Calculated properties

| compound | symmetry | case | theory | density of states N(E) averaged over approximately EF ± 0.2 eV [states/eV per atom] |
|---|---|---|---|---|
| Sr2Au2Bi | Cmmm | - | r²SCAN+SOC | 0.284 |
| ZrAgAl | P-6m2, hexagonal | (11-20)-oriented surface, 11.2 Å film | r²SCAN+rVV10+SOC | 0.811 |
| Pd7GaAs2 | I4/mmm, tetragonal | (100)-oriented surface, 3.9 Å film | HSE06 hybrid DFT | 0.309 |
| Ti3CN2 | P4/nmm, tetragonal | (100)-oriented surface, 7.5 Å film | HSE06 hybrid DFT | 0.297 |